{"compound": "CdBeSe2", "space_group": "I-42d", "system": "(102) surface", "method": "r²SCAN+rVV10", "ionization energy [eV]": 6.1}
{"compound": "CaAgSF", "space_group": "Ibam", "method": "r²SCAN+rVV10", "magnetic moment [μB per atom]": 0.0}
{"compound": "rhombohedral K₄ZnAs₂", "space_group": "R3̄m", "method": "QSGW", "calculated band gap [eV]": 2.6}
{"compound": "orthorhombic ZrSn₂N₄", "space_group": "Imma", "method": "DFT-HSE06", "calculated band gap [eV]": 1.6}
{"compound": "Ti5Au4", "space_group": "C2/m", "method": "DFT-r2SCAN", "volume [Å³ per atom]": 17}
{"compound": "Na2Ni3Ge5", "space_group": "Ibam", "method": "r²SCAN+rVV10", "density [g/cm³]": 6.13, "energy above competing phases [meV/atom]": 72, "cohesive energy [eV/atom]": 3.91, "states at Fermi level [per eV per atom]": 0.36}
{"compound": "cubic Cs₂AgLuCl₆", "space_group": "Fm3̄m", "method": "r²SCAN+rVV10", "bulk modulus [GPa]": 33}
{"compound": "tetragonal Ba₂Sr₂O(O₂)₃", "space_group": "P4/mmm", "method": "r²SCAN+rVV10", "density [g/cm³]": 5.32, "energy above competing phases [meV/atom]": 52, "cohesive energy [eV/atom]": 4.84}
{"compound": "Sc6B8NF", "space_group": "P21/m", "method": "DFT-r2SCAN", "density [g/cm³]": 3.83, "energy above competing phases [meV/atom]": 36, "cohesive energy [eV/atom]": 6.23, "states at Fermi level [per eV per atom]": 0.27}
{"compound": "monoclinic SrSnTe₂", "space_group": "Pm", "system": "(112) surface", "method": "DFT-r2SCAN", "surface energy [J/m²]": 0.3}
{"compound": "RbNbSe2", "space_group": "Pnma", "method": "DD-r²SCANH with spin-orbit coupling", "excess of the least direct gap over the band gap by DD-r2SCANH [eV]": 0.01}
{"compound": "tetragonal La₃GeTe₂", "space_group": "I4/mmm", "method": "r²SCAN+rVV10", "formation energy [eV per atom]": -1.6}